When perovskite-type TbScO$_3$ (Pnma, stress-free, axes a$_{pc}$ ≤ b$_{pc}$ ≤ c$_{pc}$) is calculated with PBEsol on r2SCAN+rVV10 geometries (remark: not checked against measurements), the mean Z*$_{aa}$(Tb) is 4.02 e, the bb component of the Born effective charge tensor averaged over Tb sites is 4.02 e, the Born effective charge along c averaged over all Tb ions is 3.48 e, the mean Z*$_{aa}$(Sc) is 4.09 e, the bb component of the Born effective charge tensor averaged over Sc sites is 4.09 e and the Born effective charge along c averaged over all Sc ions is 3.92 e.
We ran PBE0-D3(BJ)/SMD//B3LYP-D4 on Si-C bond breaking by acid hydrolysis (H$_3$O⁺, aqueous) in the Si(CH$_3$)$_3$-CH$_3$ cluster model of a low-dielectric-constant organosilicate (plus 3 explicit H2O, etchant conc. 1 M, proceeding directly with no adduct on a path other than the lowest found) (remark: this method missed its lab check; probably too high, as the hydronium must stay beside the bond) and found that its ΔG‡(25 °C, largest rise from reactants or any earlier minimum) is 157.4 kJ/mol.
When the aqueous-phase conversion of [TeOF$_4$(OH)]⁻ to [TeOF$_5$]⁻ by HF with release of H$_2$O is calculated with LC-ωPBE-D3(BJ)/SMD//B3LYP-D4 with no outer waters (remark: not checked against measurements, and ωB97M-V/SMD's mean absolute error on binding constants is 8.1 log units), the log K at 25 °C is 1.3.
When vacancy-compensated B-doped Pca2₁ Hf$_{0.5}$Zr$_{0.5}$O$_2$, B on 6.25% of cation sites and vacancies on 1.56% of O sites (fully relaxed (zero stress), one Hf$_{15}$Zr$_{15}$B$_2$O$_{63}$ SQS realization, single ferroelectric domain, Voigt axes 1 ∥ long lattice vector and 3 ∥ P counted from fluorite) is calculated with HSE (remark: not checked against measurements), the effective d33,f of a film clamped by its substrate, along c is -3.21 pm/V.